Calculated properties

Compound	Case	Method	Remark	Infrared intensity (per cell, field normal to the surface) [km/mol]
(101) surface of α-cristobalite SiO2 with 4.9 Q³ silanols/nm²	band of the umbrella of CH3 bonded to O (one mode per cell) at the reacting site after the step O-H* + Hf(MeCp)2Me(OMe) → O-Hf(MeCp)Me(OMe)* + MeCpH, 1.6 nm² cell	DFT-PBEsol	not checked against measurements; the product may have lower forms	0.3